formula & case & functional & TS bond length of the new H-F bond [Å] & TS bond length of the new W-O bond [Å] & saddle-point distance R(O···H) of the bond broken in the reaction [Å] & saddle-point distance R(W···F) of the bond broken in the reaction [Å] & TS imaginary frequency (lower bound) [1/cm] \\
\hline
hydroxylated α-Al$_2$O$_3$(0001) surface with 5.1 nm⁻² terminal and 5.1 nm⁻² bridging OH & reaction O-H* + WF6 → O-WF5* + HF (first ligand exchange), computational cell spanning 1.37 nm^2 & r²SCAN+rVV10 & 1.07 & 1.92 & 1.32 & 2.18 & 523 \\